{"compound": "ordered AlSe0.5S0.5", "space_group": "Cmmm", "system": "(1,1) superlattice", "method": "HSE", "average nearest-neighbor distance around Se (CN = 5) [Å]": 2.620}
{"compound": "Pb3Se2I2", "space_group": "C2/m", "method": "r²SCAN", "average nearest-neighbor distance around Se (CN = 5) [Å]": 3.025}